Computed values

According to LAK on r2SCAN geometries, an H atom (neighbours Ga at 1.62 Å (which has 3 O), Ga at 1.67 Å (3 O); nearest O at 2.57 and 2.63 Å) at an O vacancy holding one H (charge +1; as H on metal; the missing O was bonded to 3 Ga; nearest metals Ga at 1.7 Å, Ga at 1.8 Å, Ga at 2.2 Å, Ga at 3.5 Å and Ga at 3.5 Å) in amorphous ternary oxide containing gallium and zinc in a mole ratio of 5 to 1 (remark: such values missed their lab check, which had only other elements; a learned potential made the glass) has a ²H NMR quadrupolar coupling parameter C_Q of 0.110 MHz and an asymmetry parameter η of the electric field gradient tensor of 0.11. At the r2SCAN+rVV10 level, the polar Pca2₁ phase of Hf0.5Zr0.5O2 with 6.25 cat.% Y and compensating vacancies on 1.56% of O sites ((111) film, -2% biaxial strain, Hf15Zr15Y2O63 SQS cell, homogeneous polarization switching with polar and spacer layers interchanged) (remark: this method missed its lab check; real films switch at far lower fields) shows an E_c (intrinsic, max. path slope, forward) of 8.3 MV/cm and a homogeneous-switching coercive field from the path's steepest slope, backward of 7.2 MV/cm. At the scalar-relativistic r2SCAN level, an isolated Al⁰–Rh⁰ atom pair (for the lowest-energy unrestricted determinant found) shows a S² expectation value at an internuclear distance of 1.8 Å of 0.00 and a S² expectation value at an internuclear distance of 2 Å of 0.00. At the transition-state theory with Eckart tunneling on ωB97M-V//ωB97X-D3(BJ) level, the metathesis reaction BBr3 + AlCl3 → BBr2Cl + AlBrCl2 in the gas phase (remark: not checked against measurements; overstated, as the saddle lies below the reactants) shows a log10 of the per-collision reaction probability at 100 °C in the high-pressure limit of -1.9, a log10 of the per-collision reaction probability at 200 °C in the high-pressure limit of -2.7, a log10 of the per-collision reaction probability at 300 °C in the high-pressure limit of -3.2 and a log10 of the per-collision reaction probability at 400 °C in the high-pressure limit of -3.5.